formula & symmetry & case & functional & remark & result \\
\hline
FeIr₅ & Cm & (010) slab, 8.1 Å thick film & DFT (PBEsol) & - & net moment 0.44 μB per atom \\
Nb2WMo8 & C2/m & (100) surface, 7.8 Å film & r²SCAN+SOC & - & work function 3.90 eV \\
Mg8Ni5PdCu2 & P2/m & - & MACE-MPA-0 (machine-learned potential) & - & volume 14.8 Å³ per atom \\
MgCoZn₁₁ & P1̄ & V_{Zn}⁰ center (next to 2 Co and 8 Zn), simulation box of 26 atoms & HISS & - & density of states within about 0.4 eV of the Fermi level 0.235 states/eV per atom \\
TaMoSi & P6̄2m & As_{Si} center (6-fold site), 1 in every 9 substituted & DFT (r2SCAN) & - & substitution energy 0.69 eV \\
Pt7Cu5 & C2/m & (010) surface, 8.1 Å film & DFT (PBEsol) & - & surface energy 2.31 J/m² \\
NaCd₂GaO₄ & I4̄2m & Oᵢ⁰ center, 40-atom supercell, elemental reference states & hybrid DFT (HSE06) & doubtful: it includes the strain energy of another functional's geometry & defect formation energy 1.49 eV \\
fergusonite LaNbO₄ & C2/c & Sb_{Nb} center, 1 in every 4 substituted & DFT (PBEsol) & - & change in volume per atom 0.469 % \\